Simulation summary

Task: estimate the r²SCAN+rVV10 result for the neutral point defect V_Te in monoclinic rubidium silver telluride RbAg3Te2 (C2/m, monoclinic).
Answer: vacancy-induced change in total magnetic moment 0.00 Bohr magnetons

Task: estimate the r2SCAN result for a (131)-oriented surface of orthorhombic lithium silver antimonide LiAg4Sb (Cmmm, orthorhombic).
Answer: surface energy per unit area 0.65 J m⁻²